Formula & Symmetry & System & observed & Functional & Calculated min. direct gap [eV] \\
\hline
BeTe & F-43m, no. 216 & +3.38% shear strain between [110] and [001] & unstrained BeTe (F-43m): smallest direct gap = 4.2 eV & r²SCAN0 & 5.002 \\